Computed values

- CoPt2Pd5 (space group I4/mmm): r2SCAN meta-GGA (remark: doubtful) magnetic moment 0.53 μB/atom
- rhombohedral NiAg2Mn2O6 (space group R3, no. 146), at p = 2 GPa: r2SCAN meta-GGA magnetic moment 0.18 μB/atom
- tetragonal Ti3Co2Cu2 (space group I4/mmm, no. 139), at p = 9 GPa: AM05 magnetic moment 0.00 μB/atom
- BaCuCrAs2 (space group I-4m2), spins up-up-down: r2SCAN meta-GGA magnetic moment 0.19 μB/atom
- monoclinic CsCr5Se8 (space group C2/m, no. 12): DFT (PBEsol) magnetic moment 1.07 μB/atom
- monoclinic ordered Hf0.5Ti0.5NbO4 (space group P2/m, no. 10): SCAN magnetic moment 0.17 μB/atom
- monoclinic Fe3Pt2Ni (space group C2/m, no. 12): HSE12s magnetic moment 1.93 μB/atom
- ZrNbMn2 (space group I41/amd), spins ferromagnetic: r2SCAN meta-GGA magnetic moment 0.11 μB/atom
- monoclinic SrCaFeN2 (space group C2/m, no. 12), -2.25% strain applied along the [100] axis: r2SCAN meta-GGA magnetic moment 0.00 μB/atom
- rhombohedral cobalt metastannate (CoSnO3) (space group R-3, no. 148): DFT-LDA magnetic moment 0.60 μB/atom
- monoclinic Cu2NiSnO4 (space group P2/m, no. 10), ↑↑↓↓ spin order: AM05+U magnetic moment 0.00 μB/atom
- tetragonal PuRh2Si2 (space group I4/mmm, no. 139), (100) in-plane biaxial strain of +3%, no out-of-plane cell relaxation: rVV10 (remark: not the ground state) magnetic moment 1.09 μB/atom